Computed values

InGaZnO4 (amorphous, quench rate = 270 K/ps), In atom (bonded to 5 O; 3.02 Å from the defect) at an O vacancy (charge 0; the missing O was bonded to 2 In and 1 Ga; nearest metals Ga at 1.1 Å, In at 2.0 Å, In at 3.0 Å, Zn at 3.2 Å and In at 3.6 Å); r²SCAN (remark: such values missed their lab check, which had only other elements; a learned potential made the glass; includes a lasting rearrangement of the glass); C_Q (e²qQ/h) of ¹¹⁵In: 121 MHz; asymmetry ηQ of the quadrupole coupling tensor: 0.50
amorphous In-Ga oxide (In:Ga = 3:1), In atom (bonded to 6 O; 3.70 Å from the defect) at an O vacancy (charge 0; the missing O was bonded to 3 In and 1 Ga; nearest metals Ga at 1.6 Å, In at 1.9 Å, In at 2.4 Å, In at 2.5 Å and In at 3.7 Å); r²SCAN (remark: such values missed their lab check, which had only other elements; a learned potential made the glass); C_Q (e²qQ/h) of ¹¹⁵In: 110 MHz; asymmetry ηQ of the quadrupole coupling tensor: 0.14
amorphous In-Ga-Zn-O (In:Ga:Zn = 2:1:1), In atom (bonded to 5 O; 2.53 Å from the defect) at an O vacancy holding one H (charge -1; as H on metal; the missing O was bonded to 2 In and 2 Zn; nearest metals Zn at 1.5 Å, In at 2.1 Å, In at 2.2 Å, Zn at 2.4 Å and In at 3.4 Å); LAK on r²SCAN geometries (remark: such values missed their lab check, which had only other elements; a learned potential made the glass; it may ionize in a larger cell; metals trap two of the electrons, and in HSE06 such forms are almost never as stable as charge +1); C_Q (e²qQ/h) of ¹¹⁵In: -196 MHz
amorphous In-Ga-Zn-O (In:Ga:Zn = 4:1:1), In atom (bonded to 5 O; 2.12 Å from the defect) at an O vacancy holding one H (charge +1; as H on metal; the missing O was bonded to 4 In; nearest metals In at 2.0 Å, In at 2.1 Å, In at 2.2 Å, In at 2.8 Å and In at 3.7 Å); LAK on r²SCAN geometries (remark: such values missed their lab check, which had only other elements; a learned potential made the glass); C_Q (e²qQ/h) of ¹¹⁵In: -232 MHz
a-In2O3, In atom (bonded to 5 O at 2.05 to 2.37 Å), defect-free quenched configuration #4; LAK on r²SCAN geometries (remark: such values missed their lab check, which had only other elements; a learned potential made the glass); C_Q (e²qQ/h) of ¹¹⁵In: -323 MHz
amorphous In-Ga-Zn-O (In:Ga:Zn = 10:1:1), In atom (bonded to 5 O; 2.67 Å from the defect) at interstitial H (charge -1; as H on metal; nearest metals In at 1.8 Å, In at 2.7 Å, In at 2.7 Å, In at 3.1 Å and In at 3.1 Å); LAK on r²SCAN geometries (remark: such values missed their lab check, which had only other elements; a learned potential made the glass; usually not the lowest form at this charge); C_Q (e²qQ/h) of ¹¹⁵In: 219 MHz